Rh3Co4Ru [Cm] was studied in PBEsol+DMFT, where its computed Eg equals 0.00 eV.
ZnMoSe4 [P2/c] was studied in PET-OMAD-S (machine-learned potential), where its ΔEf equals -0.23 eV atom⁻¹.
Within hybrid DFT (HSE06), ZnScAlTe4 [I-4] is found to have a computed Eg of 2.30 eV.
Ca2HfTiO6 [I4/m] (at 1.5 GPa) was studied in DFT (r2SCAN) (remark: doubtful), where its mh* (harmonic average over directions) equals 0.740 m0.